Task: estimate the r2SCAN+rVV10//rev-vdW-DF2 result for the reaction Sc(Me-amd)3* → Sc(CH3NC(CH3)NCH2)(Me-amd)2* + H* on Al/Sc-terminated Al3Sc(111) (Me-amd: N,N'-dimethylacetamidinate) (remark: this method puts whole depositions too far uphill).
Answer: reaction energy with each species adsorbed separately -0.19 eV